Computed values

r²SCAN+rVV10 run on substitutional Al on an Ni site at the coincidence interface between Pnma NiSi(010) and bilayer graphene, preferred site, 1 solute/1.13 nm², 4:21 surface cells, twisted by 12.6°, graphene strained by 2.4% and 1% in plane (remark: an idealized interface, with no sites tried inside the graphene) finished: d_min(Al-Ni) at the Al solute = 2.37 angstrom, d_min(Al-Si) at the Al solute = 2.42 angstrom, d_min(Al-C) at the Al solute = 2.67 angstrom, net Bader charge of the Al solute = 1.74 e, Voronoi volume of the Al solute = 16.9 Å^3